Simulation summary

Li2MgGe3(110) slab [Cmcm, #63] | r²SCAN+rVV10 | E_surf: 0.7 J/m²
Mg5WC4(201) slab [Pmmn, #59] | r²SCAN | E_surf: 1.5 J/m²
ε-Cu3Sn [Pmmn], (100) surface | r²SCAN | E_surf: 1.0 J/m²
AlB2-type BaGa2 [P6/mmm], (10-12) surface | r²SCAN+rVV10 | E_surf: 0.9 J/m²
NaAgIn2Se4 [R-3m], (01-12) surface | r²SCAN+rVV10 | E_surf: 0.5 J/m²
Ag2Mg2CdTe4(021) slab [C2/m, #12] | r²SCAN+rVV10 | E_surf: 0.5 J/m²
LiAl2TaN4(101) slab [Pmn2_1, #31] | r²SCAN | E_surf: 1.8 J/m²
Li5AgIn4Al2Te12(061) slab [C2, #5] | r²SCAN | E_surf: 0.4 J/m²
EuBe8As2P4 [Immm], (017) surface | r²SCAN+rVV10 | E_surf: 0.7 J/m²
Nb2GaC MAX phase [P63/mmc], (0001) surface | r²SCAN | E_surf: 2.4 J/m²
Li3Pd(221) slab [Fm-3m, #225] | r²SCAN (remark: perhaps lowered by a distortion) | E_surf: 0.7 J/m²
Nb2CSe2(0001) slab [P-3m1, #164] | r²SCAN+D4 | E_surf: 0.2 J/m²
SrNi2Ge [P63/mmc], (10-13) surface, no spin | r²SCAN | E_surf: 1.2 J/m²
Hf2Ti3NbN6(131) slab [C2/m, #12] | r²SCAN | E_surf: 1.5 J/m²
MgZn4InAlO8(11-20) slab [R3m, #160] | r²SCAN | E_surf: 1.2 J/m²
TiMnCo4Zn2(113) slab [P4/mmm, #123] | GGA-PBEsol | E_surf: 2.6 J/m²